compound & system & method & remark & silicon 2p3/2 ionisation energy referred to the adsorbate-free surface's vacuum level after calibration against a single measured line [eV] & ΔBE(Si 2p3/2) vs. the substrate peak [eV] \\
\hline
bare Si(100), with buckled dimers (p(2×2)) & surface Si atom (bonded to 3 Si, and to C of the adsorbate; 0.3 Å below the adsorbate-free surface's top heavy atom; one of 2 alike) beside reacted Pt(MeCp)Me3 (split into C8H13Pt (on Si) and CH3 (on Si)), coverage 0.85 per nm² & HSE06 ΔSCF on r2SCAN+rVV10 geometries & its lab check passed, but had no case like this; other products may be lower & 104.53 & 0.24 \\